A pair made of a Ge-for-Al substitution and a Si-for-Al substitution in α-Al2O3 in R-3c, #167 (charge +1, spin 1/2, about C1 symmetry, nucleus: O with 3 Al at 1.85 to 1.95 Å and 1 Ge at 2.14 Å, 2.14 Å from the atom with the most spin) was studied in PBEsol on HSE06 geometries (remark: this charge is never the stable one), where its isotropic ¹⁷O hyperfine constant A_iso equals -57.7 MHz, its ¹⁷O dipolar hyperfine coupling T (A∥ = a_iso + 2T) equals -11.4 MHz, its ¹⁷O quadrupole coupling constant equals 2.07 MHz and its Voronoi atomic spin population ρ equals 0.074 electrons. Within DD-PBE0 on HSE06 geometries, a pair made of a S-for-O substitution and a Sn-for-Hf substitution in monoclinic HfO2 (charge -1, spin 1/2, on the O site with 3 Hf at a mean 2.08 Å, about C1 symmetry, nucleus: O with 2 Hf at 2.01 to 2.09 Å and 1 Sn at 2.04 Å, 2.04 Å from the atom with the most spin) (remark: this charge is never the stable one) is found to have an isotropic ¹⁷O hyperfine constant A_iso of -42.3 MHz, a ¹⁷O dipolar hyperfine coupling T (A∥ = a_iso + 2T) of -6.37 MHz, a ¹⁷O quadrupole coupling constant of -2.02 MHz and a Voronoi atomic spin population ρ of 0.041 electrons.